DFT results

an O dangling bond (backed by two Hf) with added H near the interface of amorphous HfO2 on monolayer MoS2, 1.5 Å into the amorphous HfO2 from interface 2 by r²SCAN+rVV10 (remark: one site in one model; shallow levels aren't counted; a lower structure may be missing) -> most stable charge state from VBM to CBM of ML MoS$_2$ 0.00 e
V_O near the interface of amorphous Al$_2$O$_3$ deposited on monolayer MoS$_2$, 6.3 Å into the amorphous Al2O3 from interface 2, at a site bonded to 3 Al by HSE06+D3(BJ) (remark: one site in one model; shallow levels aren't counted; includes a wider rearrangement of the stack; a lower structure may be missing) -> most stable charge state from VBM to CBM of ML MoS$_2$ 2 e